crystal; space group; functional; result; experimental value
Lu3Ru intermetallic; Pnma; r2SCAN meta-GGA; "Drude plasma energy ħΩ_p 1.87 eV; r.m.s. Fermi speed 2.57 ×10⁵ m/s; λ × ρ0 39.1 ×10⁻¹⁶ Ω m²; smallest intraband plasma frequency 1.61 eV; largest principal plasma frequency 2.23 eV; resistivity–mean free path product along the best axis 28.8 ×10⁻¹⁶ Ω m²"; -
CeHTe; P-6m2; r2SCAN meta-GGA; volume per atom 22.2 Å3/atom; -
CaLaPdAg intermetallic; F-43m; r2SCAN meta-GGA; "optical dielectric constant (real part, 633 nm) -0.11; imaginary permittivity ε″ at 633 nm 15"; -
CsNaNpBr6 (cesium sodium neptunium bromide); P-31c; r2SCAN+rVV10; effective mass of electrons 42.00 mₑ; -
rhodonite (CaMn4Si5O15); -; r2SCAN+U; "effective valence band density of states (300 K) 3.5e+20 per cm³; splitting between the top valence band and the next same-spin band 0.03 eV; absolute VBM↑–VBM↓ separation 0.07 eV"; -
LiNbO2F2; P21/c; r2SCAN meta-GGA; enthalpy of formation -3.11 eV/atom; -
Y2Ga5 intermetallic; C2/m; r2SCAN meta-GGA; bulk modulus B0 82 GPa; -
CaThB8 (calcium thorium boride); Cmmm; r2SCAN meta-GGA; avg. Im ε_inter for λ from 800 to 2500 nm 18; -
TlGaMo2O8 (thallium gallium molybdenum oxide); P-3m1; r2SCAN meta-GGA; "EFG Vzz (Tl) -9.89 ×10²¹ V/m²; ηQ(Tl) 0.00; EFG Vzz (Ga) -0.38 ×10²¹ V/m²; ηQ(Ga) 0.00; Ga quadrupolar coupling constant CQ (absolute value) 1.56 MHz; highest pure quadrupole resonance frequency of gallium 0.779 MHz"; -
Sr2IrSn6 intermetallic; Amm2; r2SCAN meta-GGA; volume per atom 28.9 Å3/atom; -
KAgHfF6 (potassium silver hafnium fluoride); P312; r2SCAN with spin–orbit coupling; "spin splitting of the valence band 0.00 meV; conduction band spin-splitting energy 0.00 meV"; -
Sr5Sb3 (strontium antimonide); P6_3/mcm; r2SCAN+rVV10; "11 component of the elastic stiffness tensor in Voigt notation 84.9 GPa; 12 component of the elastic stiffness tensor in Voigt notation 21.7 GPa; 13 component of the elastic stiffness tensor in Voigt notation 16.3 GPa; 33 component of the elastic stiffness tensor in Voigt notation 44.8 GPa; 44 component of the elastic stiffness tensor in Voigt notation 17.6 GPa"; -
Fr8Au5S (francium gold sulfide); I-4; r2SCAN meta-GGA; density of states at the Fermi level with spin-orbit coupling 0.64 per eV per atom; -
NiCN2; P63/mmc; r2SCAN shifted to the HSE06 gap; "index of refraction at 589 nm for light polarized perpendicular to the c-axis 2.04; index of refraction along c at a wavelength of 589 nm 3.46"; -
YNi4Sn intermetallic; F-43m; r2SCAN meta-GGA; "unscreened free-electron (Drude) plasma energy 3.02 eV; lowest plasmon frequency 14.45 eV; solar absorptance αs (opaque) 42 %; luminous transmittance of a 10 nm thick film 21 %; avg. Im ε_inter for λ from 800 to 2500 nm 39"; -
C6 Co1 N6 Y1; P6_3/mmc; r2SCAN shifted to the HSE06 gap; "index of refraction at 589 nm for light polarized perpendicular to the c-axis 1.57; index of refraction along c at a wavelength of 589 nm 1.60"; -
FeNi intermetallic; P-3m1; r2SCAN meta-GGA; "spontaneous magnetization 1.79 T; electron spin polarisation at εF -66 %"; FeNi (Fm-3m): saturation magnetisation = 1.596 T (298 K)
NaLi2HfF8; I-4; r2SCAN meta-GGA; volume per atom 11.4 Å3/atom; -
Ba1 Cu1 O7 Po2; Ama2; r2SCAN shifted to the HSE06 gap; "RI at 589 nm (along a) 2.67; refractive index n along [010] at λ = 589 nm 2.41; index of refraction along c at a wavelength of 589 nm 2.84"; -
KBeGaAs2; C2/m; r2SCAN meta-GGA; "hole mass along the b-axis 0.19 mₑ; mh* (2° from a) 2.5 mₑ; mh at 2° to the (001) plane normal 23 mₑ"; -
YCo6Si6; P6/mmm; r2SCAN meta-GGA; "EFG Vzz (Y) -2.65 ×10²¹ V/m²; ηQ(Y) 0.00; EFG Vzz (Co) -2.35 ×10²¹ V/m²; ηQ(Co) 0.18; Co quadrupolar coupling constant CQ (absolute value) 23.9 MHz; highest pure quadrupole resonance frequency of cobalt 5.11 MHz"; -
ordered Sr0.5Ca0.5Ir; Amm2; r2SCAN meta-GGA; "absorption cross section per unit volume of a small sphere in water from 400 to 700 nm 13 μm²/μm³; absorption cross section per unit volume of a small sphere in water from 700 to 1350 nm 9.2 μm²/μm³"; -
F6 Hg3 Se2 V1; C2/m; r2SCAN+U+rVV10; "E_above_hull 0.0 meV per atom; crystal density 7.42 g/cm3; formation energy E_f calculated with spin–orbit coupling (SOC) -1.885 eV/atom"; -
MoMn3Pt12; P4/mmm; r2SCAN meta-GGA; net magnetic moment μ 0.94 μB per atom; -
MgSb3 (magnesium antimonide); Cmcm; r2SCAN+rVV10; density of states at the Fermi level with spin-orbit coupling 0.54 per eV per atom; -
RhTaO4; Cmmm; r2SCAN meta-GGA; bulk modulus B0 254 GPa; -
ordered SrPd2Sn1.5Si0.5; P-4m2; r2SCAN meta-GGA; "interband part of Im ε(ω) at a photon energy of 0.5 eV 47; interband part of Im ε(ω) at a photon energy of 0.75 eV 63; interband part of Im ε(ω) at a photon energy of 1 eV 34; interband part of Im ε(ω) at a photon energy of 1.25 eV 27; interband part of Im ε(ω) at a photon energy of 1.5 eV 18; interband part of Im ε(ω) at a photon energy of 2 eV 8.3"; -
As1 Sc2 Si1; Cmcm; r2SCAN meta-GGA; "color coordinate L* 72; CIELAB a* (+ red, − green) -2; CIELAB yellow-blue coordinate b* 1; chroma in the CIE L*a*b* colour space 3"; -
La2Pt2Sn; P4/mbm; r2SCAN meta-GGA; bulk modulus B0 92 GPa; -
enargite-type Cu3PS4; -; r2SCAN with spin–orbit coupling; "spin splitting of the valence band 0.00 meV; conduction band spin-splitting energy 0.00 meV"; -
Li3YNp2Se6 (lithium yttrium neptunium selenide); C2/m; HSE06 hybrid DFT; calculated bandgap energy 1.23 eV; -
YMg4Zn intermetallic; Pmma; r2SCAN meta-GGA; "absorption cross section per unit volume of a small sphere in water from 400 to 700 nm 14 μm²/μm³; absorption cross section per unit volume of a small sphere in water from 700 to 1350 nm 3.2 μm²/μm³"; -